Calculated properties

With RPBE on r²SCAN+rVV10 geometries, we obtain for one Pd atom on suspended single-layer 1T-PtS2 with a closest-spaced pair of V_S, one per face (remark: the same calculation in r2SCAN+rVV10 missed its lab check; the empty opening is metastable) an E_sheet + E_free atom − E_sheet+atom at the most stable site of 3.15 eV, an energy at the top of the pass-through barrier, relative to the atom far from the sheet of -0.91 eV, an energy at the most stable site relative to an adatom on the pristine sheet of -1.45 eV and a saddle-point energy for permeation through the sheet, relative to an adatom on the pristine sheet of 0.79 eV.